First-principles data

compound  space group  system  theory  remark  result
W5Co  Cmmm  at 7.5 GPa  RPBE  -  density of states within about 0.2 eV of the Fermi level 0.825 states/eV per atom; spin polarisation near the Fermi level -12.90 %; largest spin moment on one atom 1.504 μB
Al4TiCo2  Cm, #8  uniaxial [001] strain of -2.25%  r2SCAN  -  density of states within about 0.2 eV of the Fermi level 0.570 states/eV per atom; energy relative to the unstrained cell 3.363 meV/atom; uniaxial stress, positive in tension -3.461 GPa
Co5Ir  Amm2, #38  pressure: 6 GPa  vdW-DF  -  density of states within about 0.2 eV of the Fermi level 1.103 states/eV per atom; spin polarisation near the Fermi level -21.05 %; largest spin moment on one atom 1.709 μB
Ge  Ia-3, #206  -  revPBE  -  density of states within about 0.2 eV of the Fermi level 0.195 states/eV per atom
ordered PtPdGe0.5Si1.5  Pm, #6  -  PBEsol  -  density of states within about 0.2 eV of the Fermi level 0.242 states/eV per atom
WHfN2  P-6m2, #187  applied [0001]–[11-20] shear of +2.25%  r2SCAN  -  density of states within about 0.2 eV of the Fermi level 0.117 states/eV per atom; energy relative to the unstrained cell 3.352 meV/atom; shear stress 4.349 GPa
WTaC2  C2/m, #12  -1.5% equibiaxial strain in (001)  LDA  -  density of states within about 0.2 eV of the Fermi level 0.347 states/eV per atom; energy relative to the unstrained cell 11.33 meV/atom; mean in-plane stress, positive in tension -11.71 GPa
TaWSeTe3  P3m1, #156  -  LDA  -  density of states within about 0.2 eV of the Fermi level 0.626 states/eV per atom
Pb2MnHfSi2  C2/m, #12  fixed NbMnPb2Si2 cell  PBEsol  -  density of states within about 0.2 eV of the Fermi level 0.624 states/eV per atom; spin polarisation near the Fermi level -30.61 %; largest spin moment on one atom 3.350 μB
ordered PdSe0.5Te0.5  -  atomically thin sheet  r2SCAN  -  density of states within about 0.2 eV of the Fermi level 0.702 states/eV per atom
Na3Sb  Pmm2, #25  uniaxial [010] strain of +2.4%, laterally clamped  SCAN  doubtful  density of states within about 0.2 eV of the Fermi level 0.208 states/eV per atom; mean Fermi velocity 7.068 10⁵ m/s
Ca2SrIrO6  Fm-3m  on the lattice of Ba2SrIrO6  PBEsol  -  density of states within about 0.2 eV of the Fermi level 0.504 states/eV per atom; spin polarisation near the Fermi level 10.92 %; largest spin moment on one atom 1.067 μB
Mn3Ba2As2O2  I4/mmm, #139  fixed Ba2Zn3As2O2 cell  r2SCAN  doubtful  density of states within about 0.2 eV of the Fermi level 0.490 states/eV per atom
SnIn2CdO6  P-6m2, #187  fixed ZnIn2SnO6 cell  r2SCAN  -  density of states within about 0.2 eV of the Fermi level 0.087 states/eV per atom
Li2AgAl  F-43m  -  PBE  -  density of states within about 0.2 eV of the Fermi level 0.327 states/eV per atom; mean Fermi velocity 9.894 10⁵ m/s
Si2CGe  Pm  -  SCAN  -  density of states within about 0.2 eV of the Fermi level 0.053 states/eV per atom